DFT results

fluorinated monoclinic HfO2(-111), with 18.3 F per nm², Si atom (bonded to 2 H and 2 N) of intact adsorbed SiH2(NHtBu)2, coverage 0.76 per nm² by HSE06 ΔSCF on r2SCAN+rVV10 geometries (remark: not checked against measurements; the surface is metastable, as it has a lower form; a bond of the surface opens) => core-level Si 2p3/2 binding-energy shift (relative to Si bonded to 2 H and 2 N in gaseous SiH2(NHtBu)2) 0.65 eV
bare (0001) β-Si$_{3}$N$_{4}$, Si atom (bonded to 4 O, and to N of the surface) of intact adsorbed Si(OEt)4, coverage 0.67 per nm² by PBEsol ΔSCF on r2SCAN+rVV10 geometries (remark: not checked against measurements; the surface is metastable, as it has a lower form; partly dissociated, with a bond stretched by over 18%) => core-level Si 2p3/2 binding-energy shift (relative to Si bonded to 4 O in gaseous Si(OEt)4) 1.05 eV